Calculated properties

perovskite YGaO3 (space group Pnma, #62)
functional: HSE06 hybrid DFT
formation energy per atom: -2.9 eV per atom

BeS (space group P-3m1)
functional: HSE06+D3
c44: 3.17 GPa
Poisson's ratio ν_H in the Hill approximation: 0.274

Ge2 Sb1 Sc4 (space group I-42d, #122), gallium incorporated on the antimony sublattice (Ga_Sb), 1 out of 4
functional: HSE06 hybrid DFT
mean density of states in a window of roughly ±0.4 eV centred on E_F: 0.562 states/eV per atom

La1 Se5 Y4 (space group R-3m, #166)
functional: PET-OMAD-S (machine-learned potential)
c44: 60.50 GPa
Poisson's ratio ν_H in the Hill approximation: 0.347
longitudinal wave speed c_L in a polycrystal: 4.274 km/s
v_t (polycrystal): 2.067 km/s
θ_D from elastic constants: 240.3 K